Simulation summary

According to hybrid DFT (HSE06), Zn6InGa8 (space group R-3) (remark: doubtful) has a density of states within about 0.4 eV of the Fermi energy of 0.315 states/eV per atom.
At the hybrid DFT (HSE06) level, Mo_Sb in Sc2SbO2 (space group #139) (site fraction 1/5) shows a density of states within about 0.4 eV of the Fermi energy of 0.104 states/eV per atom, a spin polarization near the Fermi level of 43.31 %, a net spin magnetization integrated over the cell of 2.011 μ_B and a maximum site-projected spin moment of 1.936 μ_B.
According to DFT-LDA, V_Nb^0 (next to 4 Cr and 4 Nb) in Nb3Cr (space group #225) (32-atom supercell) has a density of states within about 0.4 eV of the Fermi energy of 1.225 states/eV per atom.
According to DFT (PBEsol), In2BiSb3 (space group P-6m2) (remark: doubtful: the cell and its end members may not have kept one structure) has a ΔE_mix vs. P6/mmm InBi2 and P6/mmm InSb2 of 3.169 meV atom⁻¹.
According to hybrid DFT (HSE06), the (100) surface of TaVSi (space group P4/nmm) (8.8 Å film) (remark: doubtful: it includes the strain energy of another functional's geometry) has a surface formation energy of 3.10 J m⁻².
At the AM05 level, the (11-20) surface of KCdBiCl6 (space group P312) (13.8 Å film) shows an electron affinity (EA) of 3.55 eV.
According to SG4, Al_In (next to 3 Co and 3 Cu) in CoCuIn3 (space group #156) (site fraction 1/18) has a substitutional energy of -0.54 eV.
At the DFT (r2SCAN) level, Mg3Y3Au2Ga (space group #189) shows a density of states within about 0.4 eV of the Fermi energy of 0.599 states/eV per atom.
At the DFT (r2SCAN) level, a neutral P vacancy (4-fold site) in SrP4 (space group P21/c) (30-atom cell) shows an average outward relaxation of the first-neighbor shell around the defect of -0.166 angstrom and a maximum host-atom displacement of 0.625 angstrom.
According to PET-OMAD-S (machine-learned potential), Sn substituting for Sb in Sr2CdAsSb (space group Cmc21) (1 in 6) has a substitutional energy of 1.24 eV.
According to hybrid DFT (HSE06), In_Nb in a sheet of niobium oxide dibromide (site fraction 1/8) has a calculated max. energy gap near EF of 1.108 eV and a calculated E_LUMO − E_HOMO of 1.108 eV.
At the DFT (r2SCAN) level, the ScMoO4F(001) surface (space group #12) (film thickness 14.8 Å) shows a calculated energy band gap of 4.20 eV.
According to PET-OMat-S (machine-learned potential), BaMnIn3 (space group Pm-3m) has an atomic volume of 27.3 Å³/atom.
According to BEEF-vdW, O_i^0 in Ti5Te (space group #65) (Ti-rich environment, 36 atoms per supercell) (remark: doubtful: it includes the strain energy of another functional's geometry) has a formation energy E_f of -4.96 eV.
At the r2SCAN+SOC level, La4InTe3 (space group #139) shows a density of states within about 0.4 eV of the Fermi energy of 0.451 states/eV per atom.
According to r2SCAN-L, In_Ge in YPt2Ge (space group #62) (site fraction 1/8) has a density of states within about 0.4 eV of the Fermi energy of 0.347 states/eV per atom.
At the DFT (r2SCAN) level, Cd2In2O5 (space group #160) shows a hole effective mass (harmonic mean over directions) of 1.990 mₑ.
According to r2SCAN-L, YZnFeO6 (space group #149) (remark: doubtful) has a density of states within about 0.4 eV of the Fermi energy of 0.765 states/eV per atom and a spin polarization near the Fermi level of 1.88 %.
At the DFT (PBEsol) level, TiTcCoSn (space group #216) shows an atomic volume of 14.5 Å³/atom.
At the DFT-LDA level, the TaPt(110) surface (space group #123) (film thickness 9.9 Å) shows a calculated energy band gap of 0.00 eV. When bulk TaPt (phase not stated) is measured, the band gap is 0 eV (a metal, no gap).
According to DFT (PBEsol), Pt substituting for Pd (next to 4 Nb and 8 Pd) in ScNbPd6 (space group P4/mmm) (1 in 24) has a density of states within about 0.4 eV of the Fermi energy of 0.423 states/eV per atom.
According to HSEsol, Ge5Si (space group #189) has a calculated energy band gap of 0.57 eV.
At the DFT (r2SCAN) level, AlGeO3 (space group #162) shows a ΔEf of -2.51 eV per atom.
According to hybrid DFT (HSE06), BeTlSbCl6 (space group P3) has a calculated lowest direct band-gap energy E_dir of 4.780 eV and a hole effective mass (harmonic mean over directions) of 2.130 mₑ.
According to optB88-vdW, the InGa2P2Sb(010) surface (space group #44) (film thickness 10.3 Å) has an electron affinity (EA) of 4.28 eV.
According to DFT (r2SCAN), InGaSeS (space group Ima2) (remark: doubtful: the cell and its end members may not have kept one structure) has a ΔE_mix vs. I4/mcm InGaSe2 and I4/mcm InGaS2 of 3.247 meV atom⁻¹.
According to MACE-MPA-0+D3(BJ) (machine-learned potential), In4AlAs5 (space group #82) has a ΔEf of -0.23 eV per atom.
According to LAK, Y5S6 (space group C2/m) (remark: doubtful: it includes the strain energy of another functional's geometry) has a ΔEf of -2.33 eV per atom.
At the DFT (PBEsol) level, IrCuB (space group #43) shows a density of states within about 0.4 eV of the Fermi energy of 0.232 states/eV per atom.
At the hybrid DFT (HSE06) level, a neutral H interstitial in K2HN3C3O3 (space group Cmcm) (24-atom cell, from the pure elements) shows a formation energy E_f of 1.98 eV.
At the rMS-RPBEl level, the TaNb2Mo5(100) surface (space group #139) (film thickness 9.0 Å) shows a density of states within about 0.2 eV of the Fermi energy of 0.770 states/eV per atom.
According to DFT (r2SCAN), Sn_Al (next to 8 Al and 6 Cr) in CrAl2 (space group #63) (site fraction 1/32) has an a-axis lattice constant of 3.144 angstrom, a length of lattice vector b of 13.10 angstrom, a c of 4.157 angstrom, a ⟨d⟩ from the doped site to its 14 NNs of 2.875 angstrom and a relative change in volume per atom of 1.002 %.